Computed values

r²SCAN gives a nitrogen-on-gallium antisite defect in wurtzite gallium nitride (P63mc) (charge +3, Cs symmetry, local vibrational mode: the highest of 6, mainly a stretch of N-N) an isotope shift of the harmonic wavenumber (¹⁵N in place of ¹⁴N at the defect's N) of -22.9 cm-1 and an isotope shift of the harmonic wavenumber (¹⁵N in place of ¹⁴N at an N 1.31 Å from the defect's N) of -12.4 cm-1.

r²SCAN gives a magnesium dopant on a silicon site in 4H-silicon carbide (4H polytype, charge +1, C3v symmetry, local vibrational mode: the highest of 3, mostly of atoms other than the defect's Mg, 2-fold degenerate, in a phonon gap) (remark: its lab check passed, but had no case like this) an isotope shift of the harmonic wavenumber (²⁶Mg in place of ²⁴Mg at the defect's Mg) of -1.3 cm-1.

r²SCAN predicts that the complex formed by a nitrogen dopant on an oxygen site and a nitrogen dopant on an oxygen site in o-hafnium oxide (Pca21) (charge +4, at a 4-fold site of O, C1 symmetry, local vibrational mode: the only one, mainly a stretch of N-N) (remark: its lab check passed, but had no case like this) has an isotope shift of the harmonic wavenumber (¹⁵N in place of ¹⁴N at both of the defect's N) of -74.1 cm-1.